First-principles data

lanthanum lutetium zirconium sulfide (La2LuZr4S10) in Cmcm, #63 was studied in r²SCAN, where its bulk modulus B0 equals 91 GPa. Within r²SCAN, calcium neodymium osmium silicide (CaNd2Os3Si9) in I4mm, #107 is found to have a formation energy from the elements of -0.57 eV/atom. Experimentally, PtCo (phase not stated) has a band gap of 0 eV (metallic, no gap). Within r²SCAN, Bh-ordered PtCo is found to have a calculated bandgap energy of 0.00 eV. The (021) surface of La31YCTe23 in P1 was studied in r²SCAN+rVV10, where its surface energy γ equals 0.90 J m-2. magnesium beryllium selenide (MgBe4Se5) in I-4, #82 was studied in HSE06, where its calculated bandgap energy equals 3.64 eV. Within r²SCAN+rVV10, the (12-32) surface of La3AsSe3 in R3c is found to have a surface energy γ of 0.99 J m-2. The (01-12) surface of Ca4Ga6O12(O2) in R3m was studied in r²SCAN, where its surface energy γ equals 1.13 J m-2. cadmium nickel oxide (Cd4Ni3O10) in P21/c, #14 was studied in HSE06, where its calculated min. direct gap equals 2.05 eV. Within r²SCAN, Sn2Sr3Se2S3 in R-3m, #166 is found to have a shear modulus of 30 GPa and a Young's modulus of 76 GPa. Within r²SCAN+rVV10, Sc5Te4Se4 in C2/m, #12 is found to have a volume per atom of 27.2 Å3/atom. Within r²SCAN, strontium calcium lead oxide (SrCaPb2O6) in Pmn21, #31 is found to have a magnetization M of 0.00 μB/atom. A neutral barium-site vacancy in barium iridium silicide (BaIrSi3) in I4mm, #107 was studied in r²SCAN, where its change in total supercell magnetisation on introducing a vacancy equals 0.00 Bohr magnetons. Within r²SCAN+rVV10, Rh3Pt2Ge in P3m1 is found to have a magnetization M of 0.00 μB/atom. AgLi2AsS4 in I-4, #82 was studied in r²SCAN+rVV10, where its shear modulus equals 14 GPa and its Young's modulus equals 37 GPa. ZnBeGe2N4 in Pc was studied in HSE06, where its calculated min. direct gap equals 3.99 eV and its bandgap calculated with spin–orbit coupling (SOC) equals 3.99 eV. Within r²SCAN+U, chromium molybdenum oxide (Cr2Mo3O12) in R-3c, #167 is found to have a formation energy from the elements of -2.06 eV/atom.